Simulation summary

## β-Si3N4 (P63/m), N on Si's site, charge 0, spin 1/2, about C1 symmetry
PBEsol on HSE06 geometries results
total spin population on the N atoms: 0.90 electrons
total spin population on the Si atoms: 0.10 electrons

## sinoite (Si₂N₂O), silicon–oxygen divacancy (V(Si)–V(O)), charge -1, spin 1/2, about C1 symmetry
r2SCAN on HSE06 geometries results
total spin population on the N atoms: 0.97 electrons
total spin population on the O atoms: 0.00 electrons
total spin population on the Si atoms: 0.02 electrons

## wurtzite ZnO (P63mc), N on O's site next to a vacancy of Zn, charge -2, spin 1/2, about Cs symmetry
DD-PBE0 on HSE06 geometries results
total spin population on the N atoms: 0.90 electrons
total spin population on the O atoms: 0.06 electrons
total spin population on the Zn atoms: 0.04 electrons

## c-Si, substitutional Sn atom adjacent to a substitutional N atom (Sn(Si)–N(Si)), charge 0, spin 1/2, about C3v symmetry
PBEsol on HSE06 geometries results
total spin population on the N atoms: 0.10 electrons
total spin population on the Si atoms: 0.63 electrons
total spin population on the Sn atoms: 0.27 electrons